DFT results

- silicon-I, pair made of substitutional Al and substitutional C (Al<sub>Si</sub>–C<sub>Si</sub>), charge -1, C3v symmetry, local vibrational mode: the 2nd highest of 2: r²SCAN ν<sub>harm</sub> 587 cm^-1, harmonic wavenumber for a supercell of 64 lattice sites with single-k-point sampling 586 cm^-1, harmonic wavenumber ν̃ with the defect's carbon-12 atom replaced by carbon-13 568 cm^-1
- monoclinic ZrO2 in P21/c, interstitial F next to interstitial H, charge 0, C1 symmetry, local vibrational mode: the 2nd highest of 2, a bend or wag of H across its bond to O: RPBE at r²SCAN's lattice (remark: the structure may be metastable in r2SCAN) ν<sub>harm</sub> 873 cm^-1
- hydroxylated α-Al<sub>2</sub>O<sub>3</sub>(0001) with a bridging OH density of 15.3 nm⁻², band of the antisymmetric Hf-O stretch of O bonded to two Al and Hf (mixed with the skeletal bend at Al bonded to six O; one mode per cell) at the reacting site after the step O-H* + O-HfCl3* → (O)2HfCl2* + HCl (earlier: HfCl4 binds at O-H and loses Cl as HCl), 1.4 nm² cell: r²SCAN+rVV10 (remark: such values missed their lab check in r2SCAN+rVV10; the product may have lower forms; less sure, as it couples to atoms that were held) ν̃_harm 777 cm^-1, harmonic wavenumber ν̃ of the deuterated analogue (D instead of H) 794 cm^-1
- hydroxylated (101) face of α-cristobalite SiO<sub>2</sub> with 4.9 OH nm⁻² present as single silanols, band of the twist of SiH2 bonded to I and O (mixed with the rock of SiH2 bonded to I and O; one mode per cell) at the reacting site before the step O-SiH2I* + H2O → O-SiH2(OH)* + HI (earlier: SiH2I2 binds at O-H and loses I as HI), 1.6 nm² cell: r²SCAN+rVV10 (remark: such values missed their lab check in r2SCAN+rVV10) ν̃_harm 735 cm^-1, harmonic wavenumber ν̃ of the deuterated analogue (D instead of H) 546 cm^-1
- gaseous AlFCl2, name: dichlorofluoroaluminium: ωB97X-D3(BJ) harmonic vibrational frequency of mode 1 of 6 (ascending order) 151 cm^-1, harmonic vibrational frequency of mode 2 of 6 (ascending order) 201 cm^-1, harmonic vibrational frequency of mode 3 of 6 (ascending order) 235 cm^-1, harmonic vibrational frequency of mode 4 of 6 (ascending order) 446 cm^-1, harmonic vibrational frequency of mode 5 of 6 (ascending order) 646 cm^-1, harmonic vibrational frequency of mode 6 of 6 (ascending order) 889 cm^-1
- beta-silicon nitride, pair made of Si-site Mg and an interstitial H atom (Mg<sub>Si</sub>–H<sub>i</sub>), charge -1, C1 symmetry, local vibrational mode: the 2nd highest of 3 found about its light atoms, a bend or wag of H across its bond to N: RPBE at r²SCAN's lattice (remark: further local modes may be missing) ν<sub>harm</sub> 1327 cm^-1
- hydroxylated monoclinic HfO2(-111), with 2.3 terminal OH and 2.3 bridging OH per nm², band of the symmetric C-H stretch of CH2 bonded to C and Zn (one mode per cell) at the reacting site after the step O-H* + ZnEt2 → O-ZnEt* + C2H6, 1.3 nm² cell: PBEsol (remark: such values missed their lab check in r2SCAN+rVV10; the product may have lower forms) ν̃_harm 2953 cm^-1
- HfZrO<sub>4</sub> (HZO) in Pc, pair made of an interstitial H atom and an interstitial H atom (H<sub>i</sub>–H<sub>i</sub>), polar orthorhombic phase, Hf and Zr in alternate (001) planes, charge 0, C1 symmetry, local vibrational mode: the highest of 4, mainly a stretch of H-H: RPBE at r²SCAN's lattice ν<sub>harm</sub> 4098 cm^-1
- 4H-silicon carbide in P6<sub>3</sub>mc, pair made of a C vacancy and an interstitial H atom (V<sub>C</sub>–H<sub>i</sub>), 4H polytype, charge 0, Cs symmetry, local vibrational mode: the 2nd highest of 2: RPBE at r²SCAN's lattice (remark: may lie within the host's longitudinal optical band) harmonic wavenumber for a supercell of 96 lattice sites with single-k-point sampling 1003 cm^-1
- gaseous PBr2⁻, singlet, anion of: phosphorus dibromide: ωB97X-D3(BJ) harmonic vibrational frequency of mode 1 of 3 (ascending order) 111 cm^-1, harmonic vibrational frequency of mode 2 of 3 (ascending order) 345 cm^-1, harmonic vibrational frequency of mode 3 of 3 (ascending order) 367 cm^-1
- H-terminated Ge(110) (apart from the reaction site), band of the Ge-H stretch of GeH bonded to three Ge (mixed with the Si-H stretch of SiH bonded to Ge; one mode per cell) at the reacting site after the step SiH3* → SiH* + H2(g) (at two bonded surface atoms (Ge-SiH3 and Ge-H)), 1.4 nm² cell: PBEsol (remark: the product may have lower forms) ν̃_harm 2009 cm^-1
- gaseous MoO2⁻, quartet, anion of: molybdenum dioxide: ωB97X-D3(BJ) harmonic vibrational frequency of mode 1 of 3 (ascending order) 260 cm^-1, harmonic vibrational frequency of mode 2 of 3 (ascending order) 886 cm^-1, harmonic vibrational frequency of mode 3 of 3 (ascending order) 950 cm^-1
- gaseous NbOCl, name: chlorooxoniobium: ωB97X-D3(BJ) harmonic vibrational frequency of mode 1 of 3 (ascending order) 153 cm^-1, harmonic vibrational frequency of mode 2 of 3 (ascending order) 397 cm^-1, harmonic vibrational frequency of mode 3 of 3 (ascending order) 1054 cm^-1
- clean Si0.5Ge0.5(001)-2×1, band of the umbrella of SiH3 bonded to Si (one mode per cell) at the reacting site after the step SiH4(g) → SiH3* + H* (at the two atoms of one dimer (bare Si and bare Si)), 2.5 nm² cell: r²SCAN+rVV10 (remark: the product may have lower forms) ν̃_harm 858 cm^-1, harmonic wavenumber ν̃ of the deuterated analogue (D instead of H) 639 cm^-1